{"formula": "dissociation of aqueous [La(C4H5O6)(H2O)7]²⁺ into [La(C4H4O6)(H2O)7]⁺ and H⁺", "case": "ligand, in any protonation state: L-tartrate", "xc": "ωB97M-V/SMD//B3LYP-D4 with no outer waters and a literature proton hydration energy", "remark": "this method missed its lab check; the method's mean absolute error on like measurements is 4.1 log units", "negative base-10 logarithm of the acid dissociation constant at 25 °C": -2.2, "standard Gibbs free energy change for the reaction at 25 °C [kJ mol⁻¹]": -12.8}